Calculated properties

When the band of the C-O stretch of CO bonded to Mo (the higher in wavenumber of 2 such; one mode per cell) at the reacting site after the step Mo(CO)6 → Mo(CO)5* + CO on hydroxylated (101) face of α-cristobalite SiO2 with 4.9 OH nm⁻² present as single silanols (1.6 nm² surface cell) is calculated with r2SCAN+rVV10 (remark: such values missed their lab check in r2SCAN+rVV10; the product may have lower forms), the harm. freq. is 2137 cm^-1 and the harmonic wavenumber ν̃ of the deuterated analogue (D instead of H) is 2136 cm^-1.
We ran rev-vdW-DF2 on the band of the Si-N stretch of NH2 bonded to Si (mixed with the motion of the slab's own bonds; 4 modes per cell) on NH2/H-terminated Si(100)-(2×1) (one of each per dimer, all NH2 on the same side of the dimer row) (1.2 nm² surface cell) and found that its intensity-weighted ⟨ν̃_harm⟩ is 788 cm^-1.